We ran r2SCAN+U on Ba₂NdMoO₆ (#2) (remark: 4f moments left out) and found that its largest site-resolved magnetic moment is 0.52 Bohr magnetons, its volume magnetization μ_0M is 0.00 T and its ferromagnetic stabilization energy relative to the lowest competing magnetic order is -12 meV per magnetic atom.

We ran r2SCAN on BaSrTi₂O₆ (#99) and found that its calculated density is 5.57 g/cm³, its energy above the lowest-energy combination of other phases is 7 meV atom⁻¹ and its cohesive energy (E_coh) is 6.45 eV atom⁻¹.

We ran HSE06 on LiSbS2 (Pna21) and found that its calculated energy band gap is 0.98 eV.

When LaPtSb (P63mc) (compare: elements) is calculated with LDA, the V_0 (LDA) is 23.92 A^3/atom and the E_f (LDA) is -1.180 eV atom⁻¹.

We ran r2SCAN on YNi₂Si₂ (#129) and found that its magnetic moment is 0.00 μB/atom.

We ran HSE06 on MnFe₂O₄ (#74) and found that its magnetic moment is 0.71 μB/atom. Experiment gives MnFe2O4 (spinel, Fd-3m) a saturation moment per atom of 0.657 μB.

When ErCuGe (#186) is calculated with PBE, the ΔE_f is -0.68 eV atom⁻¹.

We ran r2SCAN on Mn3Ni4Sn (I4/mmm) and found that its magnetic moment is 1.81 μB/atom.